Calculated properties

Crystal  Space group  Theory  Epitaxial strain on ZnO(0001) at the optimal symmetry-conserving lattice match [%]  MCIA on ZnO(0001) (mismatch ≤ 2%) [Å²]  Epitaxial strain on ZnO(0001) (best simple symmetry-preserving lattice match) [%]  in-plane strain for the best simple epitaxial match to (0001)-oriented ZnO [%]
TlLu4N3  P63/mmc  DFT-r2SCAN  4.5  118  4.5  4.5